1. Sb$_{2}$STe$_{2}$ (P2/m, monoclinic): rev-vdW-DF2 atomic volume 30.0 Å³/atom
2. AlRh$_{2}$Nb (Fm$\bar{3}$m, cubic): r²SCAN atomic volume 14.9 Å³/atom